According to r²SCAN, Ga2ScAsS3 [Cm] has a volume per atom of 24.6 Å³/atom.